{"compound": "trigonal Co2ZrSi6 (cobalt zirconium silicide)", "space_group": "P-3m1", "system": "under biaxial strain of -2% in the (11-20) plane", "method": "GGA-PBE", "volume per atom [Å³/atom]": 14.4}